Simulation summary

ordered Ge1.5Si1.5N4 (R-3m) by PBE+D3(BJ) (remark: doubtful: it includes the strain energy of another functional's geometry) → ΔEf -0.6 eV atom⁻¹